Calculated properties

HSE06 run on BaUTiO₆ (001) surface (space group P2₁/c, #14), outermost layer O, subsurface O and U, from the bulk band edges finished: electron affinity = 2.9 eV